Crystal, Symmetry, Method, Result
TaAgGa, "P4/nmm, No. 129", PET-MAD-S 1.6 (machine-learned potential), volume 17.1 Å³ per atom
Hf2WSb, "P4/mmm, No. 123", DFT (PBEsol), elastic constant C13 103.5 GPa; elastic constant C33 239.4 GPa; elastic constant C44 73.46 GPa; Drude plasma energy (mean over directions) 4.730 eV; Drude plasma energy (in the basal plane) 4.018 eV; Drude plasma energy (along c) 5.901 eV